DFT results

At the HSE12+SOC level, the (11-20) surface of KNaHg2Br6 in R-3 (10.7 Å film) shows a calculated energy gap of 4.00 eV. According to hybrid DFT (HSE06), the (1 1 0) facet of TaNbVW in F-43m (4.5 Å film) has a calculated energy gap of 0.00 eV. At the N12 level, the point defect Zr_{Sc} (site 1 of 2) in YSc3Sb4 in Cmmm (1 in 12) shows a DOS near E_F (about ±0.4 eV) of 0.258 states/eV per atom. At the DFT (r2SCAN) level, the point defect Sb_{Cd} (site 3 of 4) in Cd7ZnO8 in P4/mmm (1 in 14) shows a DOS near E_F (about ±0.4 eV) of 0.056 states/eV per atom. At the DFT (r2SCAN) level, the (1 1 0) facet of LaCoC2 in Amm2 (11.8 Å film) shows a mean NN distance of 1.830 Å, a slab thickness d between the centres of the outermost atoms of 10.48 Å and a shortest interatomic distance d_min of 1.335 Å. According to sX-LDA, the (11-20) facet of SrCaNF in R3m (9.0 Å film) has a CBM depth below vacuum of 1.98 eV. According to DFT (r2SCAN), a (10-10)-cut slab of Mo2GaC (about 8 Å thick, with In for the outermost Ga) has a calculated energy gap of 0.00 eV. At the hybrid DFT (HSE06) level, the (010) surface of Sr2CaIr in Pnma (14.5 Å film) shows a DOS near E_F (about ±0.2 eV) of 0.361 states/eV per atom.